Computed values

harmonic transition-state theory on optB88-vdW//rev-vdW-DF2 run on formation of SiH2Br* and Br* from adsorbed SiH2Br2 on (010)-oriented ScSi with Sc/Si surface termination (Miller indices for c < a < b) (remark: the same calculation in rev-vdW-DF2 missed its lab check on barriers; a bond is so stretched that an adsorbate may be little more than its pieces; it probably has a faster way to split; no saddle was found on the path) finished: 300 °C reverse rate constant per site at unit coverages, log10(k/s⁻¹) = 6.9
PBEsol (partly with r2SCAN force constants) + T-matrix and Boltzmann transport run on bixbyite In2O3, In-site Pb (PbIn), In(C2) site, q = +1, without phonon-carrier scattering, n_def = 1e20 cm⁻³ (remark: the same calculation in r2SCAN missed its lab check on dopants that give free carriers; the defect's scattering is probably a little low) finished: mode-averaged phonon-defect scattering rate at 0.5 THz with only the interatomic force constants (IFCs) perturbed = 0.0025 ns⁻¹, mode-averaged phonon-defect scattering rate at 1 THz with only the interatomic force constants (IFCs) perturbed = 0.040 ns⁻¹, mode-averaged phonon-defect scattering rate at 1.5 THz with only the interatomic force constants (IFCs) perturbed = 0.20 ns⁻¹, mode-averaged phonon-defect scattering rate at 2 THz with only the interatomic force constants (IFCs) perturbed = 0.68 ns⁻¹, mode-averaged phonon-defect scattering rate at 3 THz with only the interatomic force constants (IFCs) perturbed = 4.8 ns⁻¹, mode-averaged phonon-defect scattering rate at 4 THz with only the interatomic force constants (IFCs) perturbed = 7.5 ns⁻¹
r2SCAN with a full core hole run on amorphous In-Ga-Zn oxide (In:Ga:Zn = 4:1:1), O atom (of a hydroxyl; neighbours In at 2.21 Å (which has 6 O), In at 2.25 Å (6 O), In at 2.30 Å (6 O); H at 1.018 Å; 1.02 Å from the defect) at interstitial H (charge +1; as a hydroxyl; nearest metals In at 2.5 Å, In at 2.6 Å, In at 2.6 Å, In at 2.7 Å and Ga at 2.8 Å), 1 eV broadening, energy scale calibrated to ZnO's measured peak (remark: such values missed their lab check; a learned potential made the glass) finished: O K-edge onset energy (σ = 0.25 Mb) = 533.11 eV, center of gravity of the O K-edge absorption from 528 to 548 eV = 539.09 eV, energy position of peak 1 of 2 in the O K-edge X-ray absorption near-edge structure = 534.8 eV, photon energy of O K-edge absorption peak 2 of 2 = 539.3 eV
PBEsol run on α-cristobalite SiO2(101) with a single-silanol density of 4.9 nm⁻², band of the Si-O stretch of OH bonded to Si (the higher in wavenumber of 2 such; one mode per cell) at the reacting site after the step O-SiMe3* + SiH(NMe2)3 → O-SiH(NMe2)2* + SiMe3(NMe2) (earlier: SiMe3(NMe2) binds at O-H and loses NMe2 as HNMe2), supercell cross-section 1.6 nm² (remark: such values missed their lab check in r2SCAN+rVV10; the product may have lower forms) finished: harmonic frequency = 968 cm-1
optB88-vdW//rev-vdW-DF2 run on reaction 9/4 Pt(s) + O3(g) → 3/4 Pt3O4(s) (remark: not checked against measurements) finished: electronic reaction energy ΔEr = -4.56 eV, Gibbs reaction energy at 200 °C, all gases at 1 bar each = -3.50 eV, Gibbs reaction energy at 300 °C, all gases at 1 bar each = -3.29 eV, Gibbs reaction energy at 400 °C, all gases at 1 bar each = -3.09 eV
r2SCAN run on amorphous ternary oxide containing gallium and zinc in a mole ratio of 1 to 1, Ga atom (bonded to 4 O; 3.77 Å from the defect) at an O vacancy holding one H (charge +1; as H on metal; the missing O was bonded to 2 Ga and 1 Zn; nearest metals Ga at 1.8 Å, Ga at 1.9 Å, Zn at 2.6 Å, Zn at 2.9 Å and Ga at 3.3 Å) (remark: such values missed their lab check; a learned potential made the glass; the sign means little, as η is near 1) finished: ⁷¹Ga quadrupole coupling constant (C_Q) = -15.7 MHz, ηQ = 0.90
r2SCAN run on monoclinic HfO2 in P21/c, Mg on Hf's site next to interstitial Cu, charge +1, atom: Mg with 7 O at 2.02 to 2.58 Å and 1 Cu at 2.51 Å, part of the defect finished: ground-state q_Bader(Mg) = 1.70 e
HISS + one-dimensional multiphonon theory with HSE06 coupling run on wurtzite AlN, Ca–vacancy complex (CaAl–VAl), spin state with total moment 0 μB for defect charge 0 and 1 μB for defect charge -1 (remark: a lower electronic state was found; from an extrapolated curve; other routes probably dominate; such values missed their lab check badly, and real capture can be far faster) finished: direct multiphonon hole capture cross-section at 300 K, charge state -1 = 1.7e-18 cm²
r2SCAN ΔSCF on r2SCAN+rVV10 geometries run on amorphous Si2N2O with surface densities of 1.7 NH2, 3.4 OH and 3.4 NH per nm², I atom (bonded to Hf) of intact adsorbed HfI4, 0.85 nm⁻² coverage (remark: not checked against measurements; one small patch, and a learned potential made the glass; the surface is metastable, as it has a lower form; a bond of the surface opens) finished: I 3d5/2 BE shift (reference: I attached to Hf in HfI4 vapor) = -3.23 eV, ΔBE_initial(I 3d5/2) vs. I bonded to Hf in HfI4(g) = -2.40 eV, final-state term of ΔBE(I 3d5/2) vs. gas-phase HfI4 (reference I bonded to Hf) = -0.83 eV
HSE06 ΔSCF on r2SCAN+rVV10 geometries run on bare Ge(100), with buckled dimers (p(2×2)), Si atom (bonded to O and 3 C) of intact adsorbed SiMe3(OMe), coverage 0.78 per nm² (remark: not checked against measurements) finished: core-level Si 2p3/2 binding-energy shift (relative to Si bonded to O and 3 C in gaseous SiMe3(OMe)) = 0.19 eV
optB86b-vdW run on a bilayer of SnSSe (S-Sn-Se from the bottom) on SnS2 in AbC CaB stacking, sites lettered from the bottom, anions in capitals, strained to a common lattice (remark: not checked against measurements; sensitive to the choice of valence shells) finished: ΔE relative to AbC AbC stacking = 90.09 meV per unit cell, vertical separation between the closest atomic planes of neighboring layers = 3.659 Å
r2SCAN+rVV10 run on a shorted capacitor of polar (Pca21) Hf0.5Zr0.5O2 (111) between Pt(111) electrodes, 6 cation planes thick, ordered alloy, fcc Pt strained to fit the film, abrupt single-domain model, polarization counted from cubic fluorite, polarized from bottom to top, with one O vacancy just above cation plane 5 from the bottom (by its place in the cubic fluorite), on a site that is fourfold in the bulk, one per 45 Å², neutral cell (remark: not checked against measurements; an electrode reconstructed) finished: post-relaxation distance from the vacant lattice site to the closest Zr = 2.24 Å, post-relaxation distance from the vacant lattice site to the closest O = 2.00 Å, post-relaxation distance from the vacant lattice site to the closest Hf = 2.22 Å